Computed values

gaseous CoCp(thf)⁻, in loosely held pieces, anion of: (cyclopentadienyl)(tetrahydrofuran)cobalt by ωB97M-V//ωB97X-D3(BJ) (remark: the ion is at best metastable) => ground-state spin multiplicity 4